Calculations on Pt3Ir [P-6m2] (on the lattice of Ru3Ir) with r2SCAN meta-GGA yield a basal-plane ρλ of 4.606 10⁻¹⁶ Ω m² and a product of resistivity and electron mean free path along the c direction of 5.454 10⁻¹⁶ Ω m².

Calculations on Mo [Im-3m] (-1.6% biaxial strain in the (001) plane) with GGA-PBEsol yield a basal-plane ρλ of 5.715 10⁻¹⁶ Ω m², a product of resistivity and electron mean free path along the c direction of 5.636 10⁻¹⁶ Ω m², an E_strain of 14.94 meV atom⁻¹ and an average of the two in-plane principal stresses (tension taken as positive) of -9.628 GPa.

Calculations on fcc Pt (+1.5% biaxial strain in the (001) plane) with r2SCAN meta-GGA yield a basal-plane ρλ of 3.726 10⁻¹⁶ Ω m², a product of resistivity and electron mean free path along the c direction of 3.623 10⁻¹⁶ Ω m², an E_strain of 3.219 meV atom⁻¹ and an average of the two in-plane principal stresses (tension taken as positive) of 2.511 GPa.

Calculations on NbRu2 [I4/mmm] (on the lattice of MoRu2) with GGA-PBEsol yield a basal-plane ρλ of 5.991 10⁻¹⁶ Ω m² and a product of resistivity and electron mean free path along the c direction of 10.76 10⁻¹⁶ Ω m².

Calculations on fcc Ca (-1% biaxial strain in the (111) plane) with PBE+D4 yield a basal-plane ρλ of 12.09 10⁻¹⁶ Ω m² and a product of resistivity and electron mean free path along the c direction of 12.97 10⁻¹⁶ Ω m².

Calculations on kotulskite (PdTe) [P63/mmc] with r2SCAN meta-GGA yield a basal-plane ρλ of 13.53 10⁻¹⁶ Ω m² and a product of resistivity and electron mean free path along the c direction of 7.156 10⁻¹⁶ Ω m².

With revPBE, we obtain for AlB2-type TaB2 [P6/mmm] a basal-plane ρλ of 5.857 10⁻¹⁶ Ω m² and a product of resistivity and electron mean free path along the c direction of 5.582 10⁻¹⁶ Ω m².

Calculations on MoRuRhAl [P4mm] (on the lattice of NbRuRhAl) with GGA-PBEsol yield a basal-plane ρλ of 8.051 10⁻¹⁶ Ω m² and a product of resistivity and electron mean free path along the c direction of 11.19 10⁻¹⁶ Ω m².

With GGA-PBEsol, we obtain for TaTiC [P3m1] a basal-plane ρλ of 8.061 10⁻¹⁶ Ω m² and a product of resistivity and electron mean free path along the c direction of 8.056 10⁻¹⁶ Ω m².

Calculations on gamma-TiCu [P4/nmm] (at 1.5 GPa) with r2SCAN meta-GGA yield a basal-plane ρλ of 9.627 10⁻¹⁶ Ω m² and a product of resistivity and electron mean free path along the c direction of 15.90 10⁻¹⁶ Ω m².

With r2SCAN meta-GGA, we obtain for Ta2VN3 [P-62m] a basal-plane ρλ of 29.29 10⁻¹⁶ Ω m², a product of resistivity and electron mean free path along the c direction of 29.06 10⁻¹⁶ Ω m², a VRH Poisson's ratio of 0.254, a longitudinal acoustic velocity (polycrystalline average) of 7.051 km/s, a transverse wave speed cT in a polycrystalline solid of 4.047 km/s and a Debye temperature ΘD from the average sound velocity of 605.4 K.

With GGA-PBEsol, we obtain for ordered Ta0.5Nb0.5Ag [P4/mmm] a basal-plane ρλ of 5.410 10⁻¹⁶ Ω m², a product of resistivity and electron mean free path along the c direction of 13.39 10⁻¹⁶ Ω m², a VRH Poisson's ratio of 0.392, a longitudinal acoustic velocity (polycrystalline average) of 4.319 km/s, a transverse wave speed cT in a polycrystalline solid of 1.820 km/s and a Debye temperature ΘD from the average sound velocity of 239.0 K.